Simulation summary

formula	space group	case	method	quadrupole coupling eQVzz/h of ¹³⁷Ba [MHz]	field-gradient asymmetry η	net spin on the atom (in its Voronoi cell) [electrons]	net p spin on the atom (in its PAW sphere) [electrons]
monoclinic HfO$_2$	P2$_1$/c, No. 14	barium–nitrogen complex (Ba$_{\mathrm{Hf}}$–N$_{\mathrm{O}}$), charge +2, spin 1/2, on the O site with 3 Hf at a mean 2.08 Å, about C1 symmetry, nucleus: Ba with 9 O at 2.32 to 3.16 Å and 1 N at 2.85 Å, part of the defect, 2.85 Å from the atom with the most spin	HSE06	169	0.73	0.002	0.001